Computed values

[r2SCAN+rVV10] rutile TiO2 with 2 Ga for Ti and 1 W for Ti in 8 formula units, lowest arrangement found, stress-free, space group C2, the ideal rutile cell's axes a ≤ b (remark: not checked against measurements; functionals disagree on whether it's polar; the cell is polar, so this may be a frozen ferroelectric's response; undoped rutile TiO2 comes out much too soft; includes local shifts around the defects): ionic dipole moment per unit volume from formal charges = 6.4 μC/cm2
[LDA] perovskite polymorph of BaTiO3, stress-free R3m crystal, a ≤ b ≤ c along the pseudocubic cell edges (remark: not checked against measurements; the cell is polar, so this may be a frozen ferroelectric's response): ionic dipole moment per unit volume from formal charges = 17.7 μC/cm2
[r2SCAN+rVV10] rutile-structured TiO2 with Ti-site co-substitution of 1 Al and 1 Ta per 8-f.u. supercell, most energetically favorable configuration examined, (001) film with -2% biaxial misfit strain, symmetry Cm, ideal rutile parent-cell axes a ≤ b (remark: not checked against measurements; the cell is polar, so this may be a frozen ferroelectric's response; undoped rutile TiO2 comes out much too soft; includes local shifts around the defects): ionic dipole moment per unit volume from formal charges = 6.3 μC/cm2
[r2SCAN+rVV10] perovskite BaTiO3 with 1 Ti replaced by Sn in a supercell of 8 formula units, stress-free R3m crystal, a ≤ b ≤ c along the pseudocubic cell edges (remark: not checked against measurements; the cell is polar, so this may be a frozen ferroelectric's response; includes local shifts around the defects): ionic dipole moment per unit volume from formal charges = 19.6 μC/cm2
[r2SCAN+rVV10] perovskite polymorph of SrTiO3, (110) film clamped to the lattice of SrIrO3, space group Cc, pseudocubic axes a ≤ b (remark: not checked against measurements; the cell is polar, so this may be a frozen ferroelectric's response; its symmetry isn't settled; omits the quantum motion that keeps real SrTiO3 non-polar): ionic dipole moment per unit volume from formal charges = 14.3 μC/cm2
[PBEsol] anatase cell of 8 TiO2 units with 1 of its titanium atoms replaced by silicon, epitaxial (001) film at -2% misfit strain, P-42m symmetry, axes referred to the undistorted anatase cell, a ≤ b (remark: not checked against measurements; includes local shifts around the defects): ionic dipole moment per unit volume from formal charges = 0.0 μC/cm2
[LDA] rutile-structured TiO2 with 1 magnesium substituted for titanium and 1 missing oxygen atom per 8 formula units, most energetically favorable configuration examined, (001) film with -2% biaxial misfit strain, symmetry Cm, ideal rutile parent-cell axes a ≤ b (remark: not checked against measurements; the cell is polar, so this may be a frozen ferroelectric's response; undoped rutile TiO2 comes out much too soft; includes local shifts around the defects): ionic dipole moment per unit volume from formal charges = 15.9 μC/cm2
[LDA] superlattice of alternating rutile TiO2 and HfO2 layers in the (001) orientation, 3 cation layers alternating with 3, unstressed Amm2 phase, parent rutile axes with a ≤ b (remark: not checked against measurements; functionals give different space groups; the cell is polar, so this may be a frozen ferroelectric's response; undoped rutile TiO2 comes out much too soft): ionic dipole moment per unit volume from formal charges = 5.3 μC/cm2
[r2SCAN+rVV10] perovskite CaTiO3 with 2 Y substituting for Ti and 1 O vacancy per 8 formula units, lowest-energy configuration found, zero stress, space group P1, pseudocubic axes with a ≤ b ≤ c (remark: not checked against measurements; the cell is polar, so this may be a frozen ferroelectric's response; includes local shifts around the defects): ionic dipole moment per unit volume from formal charges = 20.7 μC/cm2
[r2SCAN+rVV10] rutile-phase TiO2 doped substitutionally with 1 La in place of Ti and interstitially with 1 H per 16 formula units, lowest in energy of the arrangements tried, relaxed to σij = 0, P1 space group, indexed on the ideal rutile cell with a ≤ b (remark: not checked against measurements; the rutile cell is partly reconstructed; the rutile cell can't hold a distortion that may lower it; the cell is polar, so this may be a frozen ferroelectric's response; undoped rutile TiO2 comes out much too soft; includes local shifts around the defects): ionic dipole moment per unit volume from formal charges = 10.4 μC/cm2
[LDA] anatase TiO2:Dy,H (1 Dy replacing Ti, 1 interstitial H, 8-formula-unit cell), most favorable arrangement found, P1 symmetry, no external stress, a ≤ b in the ideal anatase frame (remark: not checked against measurements; the cell is polar, so this may be a frozen ferroelectric's response; includes local shifts around the defects): ionic dipole moment per unit volume from formal charges = 5.8 μC/cm2
[PBEsol] rutile-structured TiO2 with 2 aluminum substituted for titanium and 1 missing oxygen atom per 16 formula units, most stable configuration found, (110)-oriented film at 50% of the strain needed to lattice-match MoO2, Cm symmetry, axes of the ideal rutile cell (a ≤ b) (remark: not checked against measurements; the rutile cell can't hold a distortion that may lower it; for one orientation of the dopants; the cell is polar, so this may be a frozen ferroelectric's response; undoped rutile TiO2 comes out much too soft; includes local shifts around the defects): ionic dipole moment per unit volume from formal charges = 9.5 μC/cm2
[PBEsol] anatase cell of 8 TiO2 units with 4 of its titanium atoms replaced by zirconium, one SQS supercell relaxed to zero stress, P21 symmetry, parent anatase axes, a ≤ b (remark: not checked against measurements; functionals disagree on how polar it is; the cell is polar, so this may be a frozen ferroelectric's response; includes local shifts around the defects): ionic dipole moment per unit volume from formal charges = 3.6 μC/cm2
[PBEsol] anatase cell of 8 TiO2 units with 1 of its titanium atoms replaced by cerium, stress-free, space group Cm, the ideal anatase cell's axes a ≤ b (remark: not checked against measurements; functionals give different space groups; the cell is polar, so this may be a frozen ferroelectric's response; includes local shifts around the defects): ionic dipole moment per unit volume from formal charges = 7.9 μC/cm2
[r2SCAN+rVV10] rutile-structured TiO2 with 2 aluminum substituted for titanium and 1 missing oxygen atom per 8 formula units, most stable configuration found, (110)-oriented film at 50% of the strain needed to lattice-match MoO2, Cm symmetry, axes of the ideal rutile cell (a ≤ b) (remark: not checked against measurements; the cell is polar, so this may be a frozen ferroelectric's response; undoped rutile TiO2 comes out much too soft; includes local shifts around the defects): ionic dipole moment per unit volume from formal charges = 9.1 μC/cm2
[r2SCAN+rVV10] rutile-structured TiO2 with Ti-site co-substitution of 1 In and 1 P per 8-f.u. supercell, lowest-energy configuration found, relaxed to zero stress, space group Cm, parent rutile axes with a ≤ b (remark: not checked against measurements; the cell is polar, so this may be a frozen ferroelectric's response; undoped rutile TiO2 comes out much too soft; includes local shifts around the defects): ionic dipole moment per unit volume from formal charges = 22.3 μC/cm2